First-principles data

orthorhombic BaTa2O6 (barium metatantalate) in Pbam, No. 55 by r2SCAN, from the elastic constants -> longitudinal sound velocity vl (polycrystalline average) 5.40 km s⁻¹, polycrystalline shear wave velocity vs 2.97 km s⁻¹, Debye characteristic temperature from elastic data 397 K
orthorhombic Ga2SnO4 in Ama2, No. 40 by r2SCAN, from the elastic constants -> longitudinal sound velocity vl (polycrystalline average) 4.25 km s⁻¹, polycrystalline shear wave velocity vs 2.17 km s⁻¹, Debye characteristic temperature from elastic data 287 K
Lu6UO12 in R-3 by r2SCAN, from the elastic constants -> longitudinal sound velocity vl (polycrystalline average) 4.96 km s⁻¹, polycrystalline shear wave velocity vs 2.55 km s⁻¹, Debye characteristic temperature from elastic data 355 K
tetragonal LiAlSe2 (lithium aluminum diselenide) in I-42d, No. 122 by r2SCAN+rVV10, from the elastic constants -> longitudinal sound velocity vl (polycrystalline average) 4.44 km s⁻¹, polycrystalline shear wave velocity vs 2.37 km s⁻¹, Debye characteristic temperature from elastic data 275 K
orthorhombic Mg2AsN3 in Cmc21, No. 36 by r2SCAN, from the elastic constants -> longitudinal sound velocity vl (polycrystalline average) 7.99 km s⁻¹, polycrystalline shear wave velocity vs 4.50 km s⁻¹, Debye characteristic temperature from elastic data 649 K
α-PbO2-type germanium oxide in Pbcn, No. 60 by r2SCAN, from the elastic constants -> longitudinal sound velocity vl (polycrystalline average) 8.53 km s⁻¹, polycrystalline shear wave velocity vs 4.84 km s⁻¹, Debye characteristic temperature from elastic data 764 K [expt.: GeO2 (amorphous): longitudinal speed of sound 3.61 km/s (290 K), Debye temperature 307 K (from elastic constants, sound velocities); GeO2 (rutile, P42/mnm): transverse speed of sound 4.902 km/s (293 K, Hill average of single-crystal elastic constants, ultrasonic pulse)]
wurtzite-derived Zn2PN3 by r2SCAN, from the elastic constants -> longitudinal sound velocity vl (polycrystalline average) 7.87 km s⁻¹, polycrystalline shear wave velocity vs 4.40 km s⁻¹, Debye characteristic temperature from elastic data 666 K
Li2ZnNb4O12 in P1 by r2SCAN, from the elastic constants -> longitudinal sound velocity vl (polycrystalline average) 6.47 km s⁻¹, polycrystalline shear wave velocity vs 3.61 km s⁻¹, Debye characteristic temperature from elastic data 532 K
rhombohedral ZnMnF6 in R-3, No. 148 by r2SCAN+U, from the elastic constants -> longitudinal sound velocity vl (polycrystalline average) 4.43 km s⁻¹, polycrystalline shear wave velocity vs 2.86 km s⁻¹, Debye characteristic temperature from elastic data 395 K
tetragonal BaY2PdO5 in P4/mbm, No. 127 by r2SCAN, from the elastic constants -> longitudinal sound velocity vl (polycrystalline average) 5.98 km s⁻¹, polycrystalline shear wave velocity vs 3.22 km s⁻¹, Debye characteristic temperature from elastic data 443 K
rutile FeF2 in P42/mnm by r2SCAN+U, from the elastic constants -> longitudinal sound velocity vl (polycrystalline average) 6.02 km s⁻¹, polycrystalline shear wave velocity vs 2.84 km s⁻¹, Debye characteristic temperature from elastic data 401 K [expt.: Debye temperature 298 K (powder, bulk sample, from Mössbauer data, Mössbauer spectroscopy)]
NaScGe2O6 pyroxene by r2SCAN, from the elastic constants -> longitudinal sound velocity vl (polycrystalline average) 5.96 km s⁻¹, polycrystalline shear wave velocity vs 3.43 km s⁻¹, Debye characteristic temperature from elastic data 484 K
tetragonal CaGa2SnAs4 in I-42m, No. 121 by r2SCAN+rVV10, from the elastic constants -> longitudinal sound velocity vl (polycrystalline average) 4.01 km s⁻¹, polycrystalline shear wave velocity vs 1.70 km s⁻¹, Debye characteristic temperature from elastic data 191 K
orthorhombic CsAgThS3 in Cmcm, No. 63 by r2SCAN+rVV10, from the elastic constants -> longitudinal sound velocity vl (polycrystalline average) 3.41 km s⁻¹, polycrystalline shear wave velocity vs 2.00 km s⁻¹, Debye characteristic temperature from elastic data 210 K
cubic Mg3NiO4 in Pm-3m, No. 221 by r2SCAN+U, from the elastic constants -> longitudinal sound velocity vl (polycrystalline average) 8.89 km s⁻¹, polycrystalline shear wave velocity vs 5.42 km s⁻¹, Debye characteristic temperature from elastic data 848 K
monoclinic Na2PO3 in C2/m, No. 12 by r2SCAN, from the elastic constants -> longitudinal sound velocity vl (polycrystalline average) 5.42 km s⁻¹, polycrystalline shear wave velocity vs 3.08 km s⁻¹, Debye characteristic temperature from elastic data 420 K
trigonal ZnHfN2 in P3m1, No. 156 by r2SCAN, from the elastic constants -> longitudinal sound velocity vl (polycrystalline average) 5.89 km s⁻¹, polycrystalline shear wave velocity vs 3.16 km s⁻¹, Debye characteristic temperature from elastic data 452 K
monoclinic Sm2MnTiO6 in P21/c, No. 14 by r2SCAN+U, from the elastic constants -> longitudinal sound velocity vl (polycrystalline average) 6.36 km s⁻¹, polycrystalline shear wave velocity vs 3.36 km s⁻¹, Debye characteristic temperature from elastic data 485 K
orthorhombic SnB4O7 (tin(II) tetraborate) in Pmn21, No. 31 by r2SCAN, from the elastic constants -> longitudinal sound velocity vl (polycrystalline average) 8.41 km s⁻¹, polycrystalline shear wave velocity vs 5.32 km s⁻¹, Debye characteristic temperature from elastic data 852 K
α-zinc metaphosphate by r2SCAN, from the elastic constants -> longitudinal sound velocity vl (polycrystalline average) 6.37 km s⁻¹, polycrystalline shear wave velocity vs 3.54 km s⁻¹, Debye characteristic temperature from elastic data 512 K
CaCoSi2O6 in C2/c by r2SCAN+U, from the elastic constants -> longitudinal sound velocity vl (polycrystalline average) 7.38 km s⁻¹, polycrystalline shear wave velocity vs 4.13 km s⁻¹, Debye characteristic temperature from elastic data 608 K
B3 beryllium telluride by r2SCAN, from the elastic constants -> longitudinal sound velocity vl (polycrystalline average) 4.81 km s⁻¹, polycrystalline shear wave velocity vs 2.92 km s⁻¹, Debye characteristic temperature from elastic data 337 K
Na4CuO3 in Cc by r2SCAN+U, from the elastic constants -> longitudinal sound velocity vl (polycrystalline average) 5.11 km s⁻¹, polycrystalline shear wave velocity vs 2.48 km s⁻¹, Debye characteristic temperature from elastic data 337 K
tetragonal Li2MgCdP2 in I-42d, No. 122 by r2SCAN, from the elastic constants -> longitudinal sound velocity vl (polycrystalline average) 6.01 km s⁻¹, polycrystalline shear wave velocity vs 3.67 km s⁻¹, Debye characteristic temperature from elastic data 458 K